With DFT (PBEsol), we obtain for In3ScO6 [R-3] (R-3 order with 12% unlike pairs) a configurational energy (R3 ordering taken as zero) of -7.655 meV per atom. With DFT-LDA, we obtain for ordered Ga1.5Al0.5O3 [R32, #155] (R32-ordered, unlike-pair fraction 50%) (remark: doubtful: it includes the strain energy of another functional's geometry) a configurational energy (R3 ordering taken as zero) of 6.488 meV per atom. With MACE-MPA-0 (machine-learned potential), we obtain for ordered Al1.5Ga0.5O3 [R-3, #148] a configurational energy (R3 ordering taken as zero) of 2.712 meV per atom.